Simulation summary

| Crystal | Symmetry | System | Theory | Remark | Specific surface energy [J m⁻²] |
|---|---|---|---|---|---|
| MoPAs (1 1 0) surface | C2/m | d_slab = 5.9 Å | r²SCAN+SOC | doubtful: it includes the strain energy of another functional's geometry | 1.29 |
| PdGa3Sn (0 1 0) surface | P21/m | d_slab = 5.8 Å | r²SCAN+SOC | doubtful: it includes the strain energy of another functional's geometry | 0.70 |
| TaRh2 (1 0 1) surface | I41/amd | d_slab = 7.6 Å | DFT (PBEsol) | - | 3.05 |
| Ru2Rh3Pt4 (1 0 0) surface | C2/m | d_slab = 10.9 Å | HSE06 hybrid DFT | doubtful: it includes the strain energy of another functional's geometry | 2.98 |
| Ag3Cu (1 0 0) surface | P4/nmm | d_slab = 8.5 Å | HSE06 hybrid DFT | doubtful: it includes the strain energy of another functional's geometry | 0.99 |
| YbHg (1 1 0) surface | Pm-3m | d_slab = 7.8 Å | r2SCAN meta-GGA | - | 0.87 |
| lithium cadmium borate (0 0 1) surface | P-1 | d_slab = 5.5 Å | r2SCAN meta-GGA | - | 0.39 |
| CuGeAsSe (11-20) surface | R3m | d_slab = 7.9 Å | vdW-DF2 | doubtful: it includes the strain energy of another functional's geometry | 0.44 |
| strontium tellurate (0 1 0) surface | P2/c | d_slab = 6.0 Å | HSE06 hybrid DFT | - | 0.40 |
| CoNi2Te2 (0 1 0) surface | Ibam | d_slab = 15.5 Å | HSE06 hybrid DFT | doubtful: it includes the strain energy of another functional's geometry | 0.38 |
| ZrRhAu | I4mm | (100) surface, 8.5 Å film | WC | doubtful: it includes the strain energy of another functional's geometry | 2.29 |
| Cu7Zn2Ga2 (0 1 0) surface | Imm2 | d_slab = 16.2 Å | DFT (PBEsol) | - | 1.41 |
| AmI2 | P21/c | (001) surface, 15.2 Å film | DFT (PBEsol) | - | 0.30 |
| BaPdAg2 | R-3m | (11-20) surface, 6.9 Å film | DFT-LDA | doubtful: it includes the strain energy of another functional's geometry | 1.08 |
| Ag2CdGeSe3Te (0 1 0) surface | Cm | d_slab = 16.8 Å | r2SCAN meta-GGA | - | 0.34 |
| Ca3Pd4Sn2 | C2/m | (010) surface, 6.8 Å film | r²SCAN+SOC | doubtful: it includes the strain energy of another functional's geometry | 1.04 |
| CeIr2Ge2 (1 0 0) surface | P4/nmm | d_slab = 4.2 Å | SevenNet-l3i5 (machine-learned potential) | - | 1.15 |
| σ-Ni2P2O7 | P21/c | (010) surface, 14.7 Å film | BEEF-vdW | not the ground state; doubtful: it includes the strain energy of another functional's geometry | 0.49 |
| Ta6Co7 (10-11) surface | R-3m | d_slab = 8.2 Å | MACE-MPA-0 (machine-learned potential) | - | 2.77 |
| Ni2CuAl5 (11-20) surface | R3m | d_slab = 5.6 Å | OFR2 | doubtful: it includes the strain energy of another functional's geometry | 1.35 |
| Au3CuIn (0 0 1) surface | P21/c | d_slab = 4.2 Å | HSE06 hybrid DFT | doubtful: it includes the strain energy of another functional's geometry | 0.80 |
| TiTaSb | I4/mmm | (001) surface, 14.3 Å film | r2SCAN meta-GGA | - | 0.82 |
| nickel(II) tungstate (0 1 0) surface | P21/c | d_slab = 7.0 Å | PET-OMat-S (machine-learned potential) | - | 0.94 |
| TaMo6 (0001) surface | R-3m | d_slab = 12.7 Å | vdW-DF2 | doubtful: it includes the strain energy of another functional's geometry | 2.68 |
| YPtAg2 | I4/mmm | (100) surface, 4.0 Å film | r²SCAN+SOC | - | 1.33 |
| RhCo3Pt2 (10-10) surface | P-3m1 | d_slab = 4.6 Å | PET-OMat-S (machine-learned potential) | - | 2.04 |
| TaPd2 (0 0 1) surface | I4/mmm | d_slab = 16.7 Å | DFT (PBEsol) | - | 2.31 |
| LiSrP (11-20) surface | P-6m2 | d_slab = 10.6 Å | r2SCAN meta-GGA | - | 0.95 |
| Ca2HgSn (1 1 0) surface | Fm-3m | d_slab = 8.0 Å | r²SCAN+SOC | - | 0.69 |
| LuPb2 (1 0 1) surface | I4/mmm | d_slab = 7.3 Å | r²SCAN+rVV10+SOC | - | 0.82 |
| Pd2Cu2Sn (0 0 1) surface | C2/m | d_slab = 13.6 Å | optB88-vdW | doubtful: it includes the strain energy of another functional's geometry | 1.54 |
| HfZr2NbN4 (1 1 0) surface | P4/mmm | d_slab = 11.2 Å | r2SCAN meta-GGA | - | 1.50 |